First-principles data

MgZn2O3 [P63mc]; r²SCAN; bulk modulus B0 141 GPa
Ag3Zn [Pm-3m, cubic]; PBEsol; bulk modulus B0 116 GPa
Hg2SSe [P3m1, trigonal]; PET-MAD-S 1.6 (machine-learned potential); bulk modulus B0 50 GPa
awaruite (Ni3Fe), in the Ni3Al lattice; MACE-MPA-0 (machine-learned potential); bulk modulus B0 199 GPa